First-principles data

compound	space group	case	functional	ionisation energy [eV]
PbSi5C6(10-10) surface	P31m	film 4.8 angstroms in thickness	GGA-PBEsol	5.56
ordered Ga0.8Al0.2P(11-20) surface	R3m	film 5.8 angstroms in thickness	GGA-PBEsol	5.45
GaAlNP(010) surface	Cm	film 8.7 angstroms in thickness	WC	4.81
beta-silicon nitride(0001) surface	-	film 5.8 angstroms in thickness	GGA-PBEsol	6.23